{"formula": "TaRuBi", "sg": "F4̄3m, cubic", "xc": "PBEsol", "lowest zone-centre optic mode frequency (negative when imaginary) [cm⁻¹]": 138.6, "Δn (ne − no)": 0.000}
{"formula": "chalcopyrite ZnGeSb₂", "case": "(001) in-plane biaxial strain of +3%", "xc": "PBEsol", "lowest zone-centre optic mode frequency (negative when imaginary) [cm⁻¹]": 48.94}
{"formula": "Sn₂Si₂CGe₃", "sg": "Amm2, orthorhombic", "case": "under uniaxial strain of -4.5% in the [001] direction", "xc": "r²SCAN", "lowest zone-centre optic mode frequency (negative when imaginary) [cm⁻¹]": 51.61}
{"formula": "Ga₄AlP₃Sb₂", "sg": "R3m, rhombohedral", "xc": "PBEsol", "lowest zone-centre optic mode frequency (negative when imaginary) [cm⁻¹]": 36.05}
{"formula": "LaRhP", "sg": "P6₃/mmc, hexagonal", "xc": "PBEsol", "lowest zone-centre optic mode frequency (negative when imaginary) [cm⁻¹]": 22.58}
{"formula": "AgCuZnSnSe4", "sg": "I-4", "xc": "r²SCAN", "lowest zone-centre optic mode frequency (negative when imaginary) [cm⁻¹]": 41.15}
{"formula": "AsPO₂F₆", "sg": "P1̄, triclinic", "case": "at p = 4 GPa", "xc": "HSE06+D3(BJ)", "lowest zone-centre optic mode frequency (negative when imaginary) [cm⁻¹]": 54.96}
{"formula": "InAl₃AsP₃", "sg": "Amm2, orthorhombic", "xc": "PBEsol+SOC", "lowest zone-centre optic mode frequency (negative when imaginary) [cm⁻¹]": 52.84}
{"formula": "SrInSn", "sg": "P6₃mc, hexagonal", "xc": "PBEsol", "lowest zone-centre optic mode frequency (negative when imaginary) [cm⁻¹]": 45.55}
{"formula": "CoNi₂Cu", "sg": "R3̄m, rhombohedral", "xc": "PBEsol", "lowest zone-centre optic mode frequency (negative when imaginary) [cm⁻¹]": 102.6}
{"formula": "RbK₃Na₂As₂", "sg": "P3m1, trigonal", "case": "under uniaxial strain of -1% in the [112̄0] direction", "xc": "PBEsol", "lowest zone-centre optic mode frequency (negative when imaginary) [cm⁻¹]": 49.54}
{"formula": "CuGeSbTe", "sg": "R3m, rhombohedral", "case": "sheared by +2.4% between the [0001] and [112̄0] axes", "xc": "r²SCAN", "lowest zone-centre optic mode frequency (negative when imaginary) [cm⁻¹]": 42.37}